Calculated properties

## Te-site-doped CdTe (F-43m) with 2.3×10²⁰ Sb atoms per cm³ (1.56% of that sublattice), ordered neutral dopants, r2SCAN+rVV10 lattice parameters of the pristine host, spin-orbit coupling neglected
TASK on r²SCAN geometries results
remark: not checked against measurements; its carriers are neither clearly free nor bound; the valence band edge is ill-defined
computed mean in-gap impurity-band position ⟨E_IB⟩ − E_VBM: 0.07 eV
computed in-gap impurity band minimum (energy above the VBM): 0.04 eV
computed in-gap impurity band maximum above the valence band edge: 0.13 eV
filling factor of the impurity band within the energy gap: 72 %
fraction of the in-gap impurity band localized on Sb: 19 %
weight on the first coordination shell of Sb of the impurity band (IB) within the bandgap: 10 %

## grain-boundary In in fcc Cu (Σ7 twist, (111) plane), 1 solute atom per 1.16 nm²
r2SCAN results
remark: this method missed its lab check
segregation energy at the preferred site with respect to the substitutional position in bulk Cu (negative = exothermic): -0.27 eV

## clean GaN(10-10) surface, ordered monolayer of the carboxylic acid C8H8O2 (R-COOH → RCOO* + H*, R = benzyl, H* on a surface anion), surface density 2.43 molecules per nm², 2 in each cell
optB88-vdW on rev-vdW-DF2 geometries results
remark: not checked against measurements
energy change per molecule on reaction of the gas with the uncoated surface (negative if energy is released): -4.17 eV

## the reaction [CH3][N]1[SiH]2[N]([CH3])[C]12[CH3]* → [CH3][N]1[Si]2[N]([CH3])[C]12[CH3]* + H* on Ni/Si-terminated NiSi(010) (axes b < a < c)
optB88-vdW//rev-vdW-DF2 results
remark: the same calculation in rev-vdW-DF2 missed its lab check; a pose with a barely broken bond is lower; it probably has a faster way to split
activation barrier relative to the adsorbed reactant: 0.62 eV

## tetragonal MoSi₂ (molybdenum disilicide) [I4/mmm, No. 139], atomic site-swapping disorder, long-range order 0.76, with 1 for full order and 0 for random, initialized ferromagnetically, frozen ions, averaged over directions, 1/ρ = 1/ρ↑ + 1/ρ↓
PBEsol + Kubo-Greenwood results
remark: not checked against measurements; the true value may be far higher, owing to localization; the host has few or slow carriers, so it may be off severalfold; run without spin, though such a defect may be magnetic; relaxed without spin
residual (zero-temperature) resistivity: 399 μΩ·cm

## cubic PtAl₂ (platinum dialuminide) [Fm-3m, No. 225], Oᵢ-V_Al complex
r²SCAN + defect scattering theory results
remark: not checked against measurements; a host atom left its site as it relaxed; spin-orbit coupling would change it; only metastable, as the same atoms are lower as a pair; another form has nearly the same energy
dρ_0/dc (c → 0): 13.9 μΩ cm per at.%

## β-Si3N4(10-10) with 4.5 NH2 and 4.5 NH per nm², adsorbed product of the step NH2* + HCOOH → O2CH* + NH3, coverage 0.76 per nm²
r²SCAN on r²SCAN+rVV10 geometries results
remark: the product may have lower forms
vacuum-level shift upon adsorption (vs. the adsorbate-free surface): 0.06 eV

## IrSi [Pnma], dissolved Ti, rich limits set by the pure elements or spontaneous vacancies, ignoring other compounds
r2SCAN results
remark: this method missed its lab check; this route is in doubt
equilibrium activation energy for diffusion by the Ir vacancy mechanism, relative to its most stable site (Ir-rich limit): 5.92 eV
equilibrium activation energy for diffusion by the Ir vacancy mechanism, relative to its most stable site (Si-rich limit): 3.40 eV

## otherwise clean GaAs(001)-β2(2×4), reaction SH* → S* + H* (decomposition of an adsorbed fragment; the group's H moves to a surface As atom that is three or more bonds from its site, and its S atom bonds to a surface Ga atom that is two bonds from its site) at a threefold atom at the trench's edge and the dimer atom that it bears (Ga-SH and As-H), 2.55 nm² cell
HSE06-D3(BJ)//r²SCAN+rVV10 results
remark: r2SCAN+rVV10 missed its lab check on barriers
activation energy: 0.94 eV
reverse barrier: 0.23 eV

## wurtzite aluminum nitride, Ti_Al, charge 0, spin 1/2, about Cs symmetry, nucleus: N with 3 Al at 1.87 to 1.90 Å and 1 Ti at 1.96 Å, 1.96 Å from the atom with the most spin
r²SCAN on HSE06 geometries results
remark: in a test radical the isotropic part was over 25% off the all-electron value
a_iso(¹⁴N): -2.73 MHz
axial part b of the ¹⁴N hyperfine interaction (A∥ = a_iso + 2b): -0.35 MHz

## gaseous La(OH), name: hydroxolanthanum
binary-encounter-Bethe (BEB) theory on G0W0 levels//ωB97X-D3(BJ) results
remark: not checked against measurements
electron-impact ionisation rate coefficient for Maxwellian electrons at kT = 2 eV: 6.2e-15 m³/s
electron-impact ionisation rate coefficient for Maxwellian electrons at kT = 3 eV: 2e-14 m³/s
electron-impact ionisation rate coefficient for Maxwellian electrons at kT = 5 eV: 5.6e-14 m³/s
electron-impact ionisation rate coefficient for Maxwellian electrons at kT = 10 eV: 1.4e-13 m³/s

## 4H-silicon carbide, F_C-V_C complex, C_k–C_k site pair, M(q = +3) = 0 μ_B, M(q = +2) = 1 μ_B, with the q = +3 state metastable
HSE06 results
remark: such energies were too low in their lab check
vertical photoluminescence energy for electron capture at charge +3: 1.61 eV
Franck-Condon photoionization energy for electron release from charge +2: 2.75 eV
photon energy of vertical emission on hole capture at charge +2, if radiative: 0.39 eV
vertical photoionisation energy for hole release from charge state +3: 1.53 eV

## cubic MgO (magnesia) [Fm-3m, No. 225], Al_Mg-B_Mg complex, charge +1, spin 1/2, about Cs symmetry, nucleus: O with 6 Mg at 2.09 to 2.12 Å, 2.99 Å from the atom with the most spin
HSE06 results
isotropic part of the ¹⁷O hyperfine tensor: -7.66 MHz
axial component of the ¹⁷O hyperfine tensor, (A∥ − A_iso)/2: -0.35 MHz
¹⁷O C_Q: 0.46 MHz
EFG asymmetry parameter η: 0.02
site spin magnetisation (Voronoi-cell integration): 0.002 electrons
s-orbital spin population in the atom's PAW sphere: 0.001 electrons

## Pb adatom on a free-standing 1T-SnS₂ monolayer with a nearest-neighbour S divacancy across the layer, one vacancy in the top and one in the bottom face, as-landed position, N_sheet = 46 with PBC
HSE06+rVV10 on r²SCAN+rVV10 geometries results
HOMO level, with the atom-side vacuum level as zero: -5.88 eV
LUMO energy relative to the vacuum level on the atom's side: -4.49 eV

## cubic C (carbon) [Fd-3m, No. 227], N_C-V_C complex, total spin moment of 1 μB in the 0 charge state and 2 μB in the -1 charge state
r2SCAN results
remark: may be a broken-symmetry spin state; such values missed their lab check
E_rel (q = 0, from the q = -1 geometry): 0.10 eV
Huang–Rhys factor for lattice relaxation after the charge-state change -1 → 0, evaluated in charge state 0: 1.2
ħω_eff, charge state q = 0, along the 0/-1 configuration coordinate: 86 meV
E_rel (q = -1, from the q = 0 geometry): 0.09 eV
Huang–Rhys factor for lattice relaxation after the charge-state change 0 → -1, evaluated in charge state -1: 1.1
ħω_eff, charge state q = -1, along the 0/-1 configuration coordinate: 83 meV

## Al₃O₃N glass, reaction Al-O + NH3 → Al-NH2 + H-O of one molecule with one Al-O bond, one representative 1.77 Å bond, attacked Al coordinated by 3 O and 1 N, leaving O by 3 Al at 112° and 114° to that bond
r²SCAN+rVV10 results
remark: not checked against measurements; a learned potential made the glass; other bonds change too; the search is unsure in glasses with a metal
ΔE(free molecule + empty glass → pre-reaction complex): 0.73 eV